Simulation summary

crystal  symmetry  functional  result
RhPd6Au  P4/mmm  r2SCAN  reflectance (λ = 450 nm) 67 %; reflectance (λ = 550 nm) 69 %; reflectance (λ = 633 nm) 72 %; reflectance (λ = 650 nm) 73 %
KLiInF5  C2/c  r2SCAN  hole eff. mass (7° from bc-plane normal) 4.4 m_0; m*h,b 38 m_0
La₄RuPd  #15  r2SCAN  shortest La–Ru bond length 2.64 Å; shortest La–Pd bond length 2.95 Å
AcMgPbI  R-3m  HSE06  computed band-gap energy 0.97 eV